Calculated properties

1. KAg2SbSe4 (space group I-42m), (100) surface plane, thickness t = 10.5 Å: HSE (remark: doubtful: the cells may differ in a second way, such as a distortion that only some of them made, so their differences needn't come from the stated change) computed band gap 1.7 eV
2. LiTiIrSi (space group F-43m), Mg substituting for Li, 1 in 16: r²SCAN (remark: doubtful: the moment doesn't fit the electron count, so bands are partly filled on this k-mesh) net spin moment of the cell 0.778 μB, largest spin moment on one atom 0.057 μB
3. Tl2O (space group R-3m), neutral Tl vacancy (site 2 of 2), supercell size: 24 atoms: LDA+U (remark: doubtful: the moment doesn't fit the electron count, so bands are partly filled on this k-mesh) net spin moment of the cell 0.856 μB, largest spin moment on one atom 0.209 μB
4. ScTaS4 (space group P2/m), nanosheet, 3-layer: DFT-LDA ionization potential 6.2 eV
5. ordered Zr0.5Ti1.5Mn (space group P4/mmm), Co on the Mn site, dopant: Co, 12.5%: r²SCAN density of states within about 0.4 eV of the Fermi level 0.942 states/eV per atom
6. B2 VRu, K on the vanadium site, substitution level 1/16: r2SCAN+SOC density of states within about 0.4 eV of the Fermi level 1.232 states/eV per atom
7. chalcopyrite AgGaS2, Lu on the Ag site, substitution level 1/10: r2SCANh computed widest gap near the Fermi level 1.774 eV, computed gap between filled and empty levels 0.000 eV [experiment: undoped AgGaS2 (chalcopyrite, I-42d): band gap 2.73 eV (300 K)]
8. LaNiSiN (space group P4/nmm), (100) surface plane, thickness t = 5.7 Å: GGA-PBEsol density of states within about 0.2 eV of the Fermi level 0.470 states/eV per atom